Simulation summary

Q: What does r²SCAN give for Ag<sub>2</sub>InSr<sub>2</sub>(100) surface [#15] (20.5 Å film)?
A: The WF is 2.40 eV.

Q: What does r2SCAN+rVV10 give for a neutral missing cadmium atom (site 4 of 5) in Cd<sub>5</sub>PbS<sub>3</sub>Te<sub>3</sub> [#8] (36-atom cell, from the pure elements) (remark: doubtful)?
A: The formation enthalpy is 2.42 eV.

Task: estimate the GGA-PBEsol result for a neutral missing nickel atom (site 3 of 4) in Fe<sub>2</sub>Ni<sub>9</sub>Ta [#123] (48-atom cell, from the pure elements).
Answer: formation enthalpy 2.03 eV

Q: What does sX-LDA give for ordered InP<sub>0.5</sub>As<sub>0.5</sub> [#9]?
A: The theoretical maximum gap around the Fermi energy is 0.438 eV and the theoretical HOMO-LUMO gap is 0.438 eV.

Task: estimate the HSE result for rhodium incorporated on the platinum sublattice (site 2 of 2) in HfPt<sub>2</sub>Se<sub>8</sub>Sn [#10] (1 in 4) (remark: doubtful: it includes the strain energy of another functional's geometry).
Answer: energy of substitution 0.05 eV

Task: estimate the HSE result for CuMoNbTi [#216].
Answer: theoretical band gap 0.00 eV

Q: What does r²SCAN give for a freestanding sheet of CdI<sub>2</sub>O<sub>2</sub>Pb<sub>2</sub> [#12] (2 layers)?
A: The E<sub>vac</sub> − E<sub>CBM</sub> is 3.07 eV.

Task: estimate the PET-OMAD-S (machine-learned potential) result for ordered MgSe<sub>0.6</sub>S<sub>0.2</sub>Te<sub>0.2</sub> [#8].
Answer: K<sub>0</sub> 60 GPa

Task: estimate the r²SCAN result for the (110) surface of Cs2HgF6 [Fm-3m] (9.6 Å film).
Answer: average nearest-neighbor distance 2.305 Å, z<sub>max</sub> − z<sub>min</sub> of the slab's atomic positions 9.073 Å and shortest nearest-neighbor distance 2.035 Å

Q: What does r²SCAN give for CoNbTa [#69]?
A: The a-axis lattice constant is 4.987 Å, the b-axis lattice constant is 8.476 Å, the unit-cell parameter c is 8.717 Å, the calculated density is 12.00 g cm⁻³, the average nearest-neighbor distance is 2.565 Å and the shortest nearest-neighbor distance is 2.494 Å.

Task: estimate the r2SCAN+rVV10 result for silicon incorporated on the germanium sublattice in FeGeNi<sub>2</sub>O<sub>6</sub> [#146] (1 in 4) (remark: doubtful: the cells may differ in a second way, such as a distortion that only some of them made, so their differences needn't come from the stated change).
Answer: density of states N(E) averaged over approximately E<sub>F</sub> ± 0.4 eV 0.228 states/eV per atom

Q: What does HSE06+D3(BJ) give for AgF<sub>12</sub>Ta<sub>2</sub> [#2]?
A: The density of states N(E) averaged over approximately E<sub>F</sub> ± 0.4 eV is 0.188 states/eV per atom.

Q: What does HSE give for manganese incorporated on the tantalum sublattice in Al<sub>2</sub>Ta [#62] (1 in 8)?
A: The density of states N(E) averaged over approximately E<sub>F</sub> ± 0.4 eV is 0.285 states/eV per atom, the spin polarization ratio near the Fermi energy is -4.98 %, the net magnetic moment of the simulation cell (spin only) is 3.733 μ_B and the maximum local spin moment is 3.915 μ_B.

Q: What does HSE give for N<sub>4</sub>TiW<sub>3</sub>(100) surface [#44] (7.1 Å film) (remark: doubtful: it includes the strain energy of another functional's geometry)?
A: The surface energy per unit area is 2.57 J/m².

Q: What does GGA-PBEsol give for a neutral W vacancy in Ta2W2VC5 [I4/mmm] (50-atom cell, from the pure elements)?
A: The formation enthalpy is 1.76 eV.

Q: What does WC give for the (11-20) surface of Ba2NiZn [R3m] (4.3 Å film)?
A: The surface energy per unit area is 0.81 J/m².

Task: estimate the vdW-DF2 result for ordered CuInTe<sub>0.25</sub>Se<sub>0.75</sub>S [#1].
Answer: mixing enthalpy with respect to P1 CuInSeS and P1 CuInTeS 9.175 meV/atom

Task: estimate the r²SCAN result for Al<sub>19</sub>MgMo<sub>4</sub> [#1] (middle pair).
Answer: minimum distance between the two magnesium atoms 3.912 Å

Task: estimate the GGA-PBEsol result for Ti2FePtSb2 [Fdd2].
Answer: theoretical maximum gap around the Fermi energy 0.833 eV and theoretical HOMO-LUMO gap 0.833 eV

Task: estimate the LDA result for Fe substituting for Co (next to 2 Co, 4 Cr and 6 Hf) in HfCrCo [Amm2] (1 in 12).
Answer: density of states N(E) averaged over approximately E<sub>F</sub> ± 0.4 eV 1.140 states/eV per atom

Task: estimate the r2SCAN+D3(BJ)-ATM result for platinum incorporated on the niobium sublattice in LiNbO<sub>2</sub> [#194] (1 in 8).
Answer: net magnetic moment of the simulation cell (spin only) 1 μ_B and maximum local spin moment 0.107 μ_B

Q: What does optB88-vdW give for Sc<sub>2</sub>ZnZr(110) surface [#123] (4.5 Å film)?
A: The WF is 3.62 eV.

Task: estimate the SG4 result for Mo<sub>4</sub>Zr(100) surface [#87] (10.7 Å film).
Answer: WF 4.22 eV

Task: estimate the TM result for O<sub>4</sub>SiTi [#113] (remark: doubtful: it includes the strain energy of another functional's geometry).
Answer: ΔH<sub>f</sub> -2.90 eV/atom